Computed values

At the PBEsol+SOC level, intermetallic Co3Al2 [P4/mmm] (+1.5% isotropic strain within the (001) plane) shows a near-Fermi-level density of states (DOS, window half-width ≈ 0.2 eV) of 0.748 states/eV per atom, a highest spin moment of any atom of 1.775 Bohr magnetons and a highest atom-resolved orbital moment mL in absolute value of 0.076 Bohr magnetons. According to r²SCAN, intermetallic V2Pd3 [I4/mmm] (uniaxial [110] strain of +3%) has a near-Fermi-level density of states (DOS, window half-width ≈ 0.2 eV) of 0.974 states/eV per atom, a strain energy per atom of 4.459 meV atom⁻¹ and a tension-positive uniaxial stress of 3.598 GPa. At the mTASK level, Co3PtCu [R3m] (at 10 GPa) shows a near-Fermi-level density of states (DOS, window half-width ≈ 0.2 eV) of 0.583 states/eV per atom, a spin polarization near the Fermi level of -57.68 % and a highest spin moment of any atom of 2.134 Bohr magnetons. At the OFR2 level, TaNi3 [Pmmn] (-1% biaxial strain in the (001) plane) shows a near-Fermi-level density of states (DOS, window half-width ≈ 0.2 eV) of 0.606 states/eV per atom. At the r²SCAN+rVV10 level, intermetallic Ag2InBi3 [Amm2] (+1% isotropic strain within the (001) plane) shows a near-Fermi-level density of states (DOS, window half-width ≈ 0.2 eV) of 0.398 states/eV per atom. At the DFT-LDA level, intermetallic Fe7Ni2 [P-3m1] shows a near-Fermi-level density of states (DOS, window half-width ≈ 0.2 eV) of 1.327 states/eV per atom, a spin polarization near the Fermi level of -47.70 % and a highest spin moment of any atom of 2.497 Bohr magnetons. At the r²SCAN level, intermetallic Gd3Pb7 [Cmmm] shows a near-Fermi-level density of states (DOS, window half-width ≈ 0.2 eV) of 0.437 states/eV per atom, a spin polarization near the Fermi level of -3.45 %, an arithmetic mean of the Voigt and Reuss shear moduli of 25.83 GPa, a Young's modulus (Voigt–Reuss–Hill average) of 66.87 GPa, a highest spin moment of any atom of 7.192 Bohr magnetons and a polycrystalline Poisson's ratio ν (Hill average) of 0.294. According to rev-vdW-DF2, UFe4Si4 (uranium iron silicide) [I4/m] (+3.6% isotropic strain within the (001) plane) (remark: not the ground state) has a near-Fermi-level density of states (DOS, window half-width ≈ 0.2 eV) of 1.142 states/eV per atom, a spin polarization near the Fermi level of 57.05 % and a highest spin moment of any atom of 2.193 Bohr magnetons.